Zr2PdMn3Al2 in P3m1, #156, +1.6% (10-10) biaxial strain; r²SCAN; magnetic moment 1.26 μB/atom
MgNiO2 in P4/mmm, #123; r²SCAN; magnetic moment 0.50 μB/atom
Co4Ag3 in R-3m, #166, uniaxially strained by +0.75% along [11-20]; r²SCAN; magnetic moment 1.06 μB/atom
MnCo2Ni9 in P4/mmm, #123, at p = 4 GPa; HSE06; magnetic moment 1.24 μB/atom